Computed values

bare (0001)-oriented ruthenium surface, intact adsorbed HfCp2Me2, coverage 0.99 per nm² by r2SCAN on r2SCAN+rVV10 geometries (remark: at best metastable, as a reacted form is lower) -> WF after adsorption 3.77 eV
bare (110)-oriented molybdenum surface, adsorbed product of the step TiCl4 → TiCl3* + Cl*, coverage 0.89 per nm² by r2SCAN on r2SCAN+rVV10 geometries (remark: the product may have lower forms) -> WF after adsorption 4.16 eV
Ir(111), with a quarter layer of O in fcc hollows (2×2), adsorbed atomic O, coverage 0.98 per nm² by r2SCAN on r2SCAN+rVV10 geometries -> WF after adsorption 5.88 eV
bare RuAl(110), intact adsorbed MeSH, coverage 1.00 per nm² by r2SCAN on r2SCAN+rVV10 geometries (remark: at best metastable, as a reacted form is lower) -> WF after adsorption 3.88 eV
bare Pnma-NiSi(010) (shortest cell edge along b), reacted AlMeCl2 (split into AlCl2 (on Ni and Si) and CH3 (on Si)), coverage 0.89 per nm² by r2SCAN on r2SCAN+rVV10 geometries (remark: the thin slab distorts; the surface is metastable, as it has a lower form; other products may be lower) -> WF after adsorption 5.30 eV
fully oxygen-covered TiN(111), with the O adatoms extending the N sublattice and a third of them carrying H, intact adsorbed AlMe2Cl, coverage 1.08 per nm² by r2SCAN on r2SCAN+rVV10 geometries (remark: an idealized termination) -> WF after adsorption 4.76 eV
bare (110)-oriented tungsten surface, intact adsorbed pyridine, coverage 0.88 per nm² by r2SCAN on r2SCAN+rVV10 geometries -> WF after adsorption 4.25 eV